| Formula | Theory | Remark | Reaction energy without zero-point or thermal corrections [eV] | Gibbs reaction energy at 200 °C, all gases at 1 bar each [eV] | Gibbs reaction energy at 300 °C, all gases at 1 bar each [eV] | Gibbs reaction energy at 400 °C, all gases at 1 bar each [eV] |
|---|---|---|---|---|---|---|
| reaction 5 Ta(N(CH3)2)5(g) + 6 NH3(g) → Ta5N6(s) + 25 HCN(g) + 43/2 H2(g) + 25 CH4(g) | r²SCAN+rVV10//rev-vdW-DF2 | this method missed its lab check, putting depositions too far uphill | 32.30 | -16.98 | -25.52 | -34.06 |
| reaction 3 MoO2Br2(g) + 4 N2H4(g) → Mo(s) + 2 MoOBr3(g) + 4 H2(g) + 4 N2(g) + 4 H2O(g) | optB88-vdW//rev-vdW-DF2 | this method missed its lab check, putting depositions too far uphill | -0.48 | -6.32 | -7.29 | -8.27 |